{"compound": "La5CuTi2O7S5", "space_group": "Pnma, orthorhombic", "experimental value": "band gap 1.9 eV", "method": "DFT-HSE06", "computed band-gap energy [eV]": 2.44}
{"compound": "C22H14O", "space_group": "P-1", "method": "r2SCAN+rVV10", "hole mass m_h at 4 degrees from [101] [m0]": 3.5, "effective mass of holes at 10° to the ac-plane normal [m0]": 29}
{"compound": "Ta2VRh", "space_group": "P4/mmm", "method": "DFT-r2SCAN", "real permittivity ε′ at 633 nm": -3.6, "ε″(633 nm)": 30}
{"compound": "Ba4FeRh2O9", "space_group": "P321, trigonal", "method": "r2SCAN+U", "E_hull [meV/atom]": 0.0, "mass per unit volume [g/cm³]": 6.56}
{"compound": "YSc2Hf", "space_group": "C2/m, monoclinic", "method": "DFT-r2SCAN", "ΔH_f [eV/atom]": 0.08}
{"compound": "Sc2Pt2Sn", "space_group": "P4/mbm, tetragonal", "method": "DFT-r2SCAN", "optical reflectivity R at 450 nm [%]": 50, "optical reflectivity R at 550 nm [%]": 56, "optical reflectivity R at 633 nm [%]": 59, "optical reflectivity R at 650 nm [%]": 60}
{"compound": "Ca6Ag5Zn", "space_group": "Cmmm", "method": "DFT-r2SCAN", "ΔH_f [eV/atom]": -0.26}
{"compound": "Ba3Sr5MnTi7O24", "space_group": "Cm, monoclinic", "method": "r2SCAN+U", "slope of ln(magnetic moment) vs. ln(volume)": 0.33, "bulk modulus [GPa]": 148}
{"compound": "V12NiAl3", "space_group": "Pmmm", "method": "DFT-r2SCAN", "volume per atom [Å3/atom]": 13.3}
{"compound": "YNi2Al", "space_group": "Pmma, orthorhombic", "method": "DFT-r2SCAN", "volume per atom [Å3/atom]": 16.2}
{"compound": "MgIr6Si4", "space_group": "P-6m2, hexagonal", "method": "DFT-r2SCAN", "elastic stiffness C11 [GPa]": 393, "elastic stiffness C12 [GPa]": 190, "elastic stiffness C13 [GPa]": 192, "elastic stiffness C33 [GPa]": 359, "elastic stiffness C44 [GPa]": 102}
{"compound": "EuY2F8", "space_group": "Cm, monoclinic", "method": "r2SCAN shifted to the HSE06 gap", "optical absorption edge at 1 μm⁻¹ (direct transitions only) [eV]": 4.30, "computed E_onset − E_g [eV]": 0.37, "optical absorption edge at 10 μm⁻¹ (direct transitions only) [eV]": 11.39, "direct contribution to the absorption coefficient at 589 nm [per μm]": 0.00, "maximum theoretical PV efficiency for a 0.5-micrometer-thick absorber (direct absorption only) [%]": 0.0}